Computed values

At the r2SCAN+rVV10 level, Cs3OCl [Pnma] shows a hole effective mass along b of 4.1 m_e and a hole mass parallel to the c-axis of 36 m_e.
According to r2SCAN, Sc2Ir3Si [P63/mmc, no. 194] has a volume per atom of 15.8 A^3/atom.
According to r2SCAN+rVV10, InSn2I5 [I4/mcm, no. 140] has a valence-band hole effective mass within the ab plane of 0.68 m_e and a hole mass parallel to the c-axis of 0.81 m_e.
According to r2SCAN, EuTmCuS3 [Cmcm] has a Cu NQCC (absolute value) of 6.49 MHz and a highest NQR transition frequency for Cu of 3.54 MHz.
According to r2SCAN, Cu2SnP [Pmmn, no. 59] has a colour parameter L* of 88, a CIELAB red-green coordinate a* of -1, a CIE 1976 b* coordinate of 4 and a CIELAB chroma C* of 4.
According to r2SCAN, Ho2Ni2In [P4/mbm, no. 127] has a volume-specific absorption cross-section σ_abs/V of a small sphere in H₂O (400–700 nm) of 18 μm²/μm³ and a volume-specific absorption cross-section σ_abs/V of a small sphere in H₂O (700–1350 nm) of 5.3 μm²/μm³.
According to r2SCAN, La4RuZn [F-43m] has a Vzz(Ru) of 5.96 ×10²¹ V/m², an EFG asymmetry (Ru) of 0.00, a Ru NQCC (absolute value) of 66.3 MHz, a highest NQR transition frequency for Ru of 19.9 MHz, a Vzz(Zn) of -0.81 ×10²¹ V/m² and an EFG asymmetry (Zn) of 0.00.
According to r2SCAN+rVV10, C30H28N2NiS4 [P-1] has a ΔHf of -0.02 eV/atom.
According to r2SCAN, Mg3AgAu [Pm-3m, no. 221] has a volume per atom of 19.0 A^3/atom.
At the r2SCAN level, TaMnFeSn [F-43m, no. 216] shows a D(EF) with spin-orbit interaction of 0.38 per eV per atom.
At the r2SCAN level, ScNi2Au [P4/mmm] shows a colour parameter L* of 83, a CIELAB red-green coordinate a* of 0.00, a CIE 1976 b* coordinate of 2 and a CIELAB chroma C* of 2.
According to r2SCAN+U, BiCu6O8 [Fm-3m] has an occupation n_2p per O atom of 5.1 and an O 2p-band center vs. EF (occupied states) of -4.37 eV.
According to r2SCAN, Hf6GeSb2 [P-62m, no. 189] has a real part of the dielectric function at 633 nm of -0.94 and an ε″(633 nm) of 32.
At the r2SCAN level, ordered Zr1.5Ti0.5Sn [Ibam, no. 72] shows a size of the spin moment per titanium atom with spin-orbit interaction included of 1.01 Bohr magnetons.
At the r2SCAN+U level, Sc6NpO12 [R-3, no. 148] shows an E above hull of 0.0 meV atom⁻¹ and a crystal density of 5.16 g/cm^3.
At the r2SCAN+rVV10 level, ordered TlI0.6Br0.4 [C2/m, no. 12] shows a nearest-neighbour Tl–Br distance of 3.30 Å and a nearest-neighbour Tl–I distance of 3.45 Å.
According to r2SCAN+rVV10, C12H18N2O3S [P-1] has a bulk elastic modulus of 10 GPa.
At the r2SCAN shifted to the HSE06 gap level, Bi11O16(PO4) [P1, no. 1] shows a calculated E_onset − Eg of 0.08 eV, a direct absorption edge (α = 10 μm⁻¹) of 4.27 eV, a direct absorption coefficient at 589 nm of 0.00 per μm and an ideal PCE at 0.5 μm absorber thickness (direct transitions only) of 14.7 %.
According to r2SCAN+U+rVV10, Cs2CaFeI6 [C2/m] has a nearest-neighbour Fe–I distance of 2.88 Å, a nearest-neighbour Ca–I distance of 3.06 Å and a nearest-neighbour Cs–I distance of 4.05 Å.
According to r2SCAN, beta-ThNi2P2 has a ħω_p of 3.20 eV, a root-mean-square Fermi velocity of 3.69 ×10⁵ m/s, an electrical resistivity times electron MFP of 20.6 ×10⁻¹⁶ Ω m², a lowest Drude plasma frequency of 2.61 eV, a maximum plasma frequency of 3.46 eV and a product of bulk resistivity and mean free path (ρ0λ) along the optimal axis of 16.7 ×10⁻¹⁶ Ω m².
According to r2SCAN+rVV10, K3TbY2S6 [C2/m, no. 12] has an electron effective mass me* along the a direction of 0.51 m_e, an effective electron mass in the b direction of 0.51 m_e and an electron effective mass perpendicular to the ab plane of 0.73 m_e.
At the r2SCAN level, BaMgZnV2O8 [Iba2] shows an E above hull of 0.0 meV atom⁻¹, a cohesion energy of 5.60 eV/atom and a crystal density of 4.65 g/cm^3.
According to r2SCAN, Sc2Sn3 [Fdd2, no. 43] has an imaginary part of the dielectric constant due to interband transitions at 0.5 eV of 76, an imaginary part of the dielectric constant due to interband transitions at 0.75 eV of 64, an imaginary part of the dielectric constant due to interband transitions at 1 eV of 57, an imaginary part of the dielectric constant due to interband transitions at 1.25 eV of 45, an imaginary part of the dielectric constant due to interband transitions at 1.5 eV of 34 and an imaginary part of the dielectric constant due to interband transitions at 2 eV of 25.
According to r2SCAN+rVV10, La6Ge2Te3Se [C2/m, no. 12] has a Se 4p partial density of states at the Fermi level per eV per Se atom of 0.039.
According to r2SCAN, Ba3In2Al3 [P63/mmc, no. 194] has a volume-specific absorption cross-section σ_abs/V of a small sphere in H₂O (400–700 nm) of 15 μm²/μm³ and a volume-specific absorption cross-section σ_abs/V of a small sphere in H₂O (700–1350 nm) of 5.5 μm²/μm³.
According to r2SCAN+rVV10, C16H19BrO2S [P-1, no. 2] has a ⟨V_Bader⟩(C) of 9.3 Å^3, a ⟨V_Bader⟩(H) of 6.9 Å^3, a ⟨V_Bader⟩(O) of 16.0 Å^3, a ⟨V_Bader⟩(S) of 16.8 Å^3 and a ⟨V_Bader⟩(Br) of 36.4 Å^3.
According to r2SCAN, europium hydride bromide [P4/nmm, no. 129] has a bulk elastic modulus of 38 GPa.
According to r2SCAN+U shifted to the HSE06 gap, CsMnHP3O10 [C2, no. 5] has a direct absorption edge (α = 1 μm⁻¹) of 3.23 eV, a calculated E_onset − Eg of 0.38 eV, a direct absorption edge (α = 10 μm⁻¹) of 6.60 eV, a direct absorption coefficient at 589 nm of 0.00 per μm and an ideal PCE at 0.5 μm absorber thickness (direct transitions only) of 2.2 %.
At the HSE06 level, SrAl4Te7 [Pmn21] shows a calculated smallest valence-to-conduction band separation at the same k-point of 2.45 eV, a bandgap calculated with spin–orbit coupling (SOC) of 2.25 eV and a calculated smallest direct gap including spin–orbit coupling (SOC) of 2.25 eV.
According to r2SCAN+rVV10, CaN2Cl2 [C2/m, no. 12] has an effective mass of holes at 3° to the a-axis of 4.5 m_e, a hole effective mass along b of 5.1 m_e and an effective hole mass along a direction tilted 3° from the normal to the a–b plane of 31 m_e.
According to r2SCAN, RaBe3O4 [P-62c, no. 190] has a volume per atom of 11.2 A^3/atom.
At the r2SCAN+rVV10 level, SbAs2 [C2/m, no. 12] shows an imaginary part of the dielectric constant due to interband transitions at 3 eV of 14 and an imaginary part of the dielectric constant due to interband transitions at 5 eV of 12.